First-principles data

| compound | space group | method | lowest Γ-point phonon frequency excluding acoustic modes (imaginary reported as negative) [cm-1] |
|---|---|---|---|
| Ti2V2C3N | R-3m | DFT (PBEsol) | 170.2 |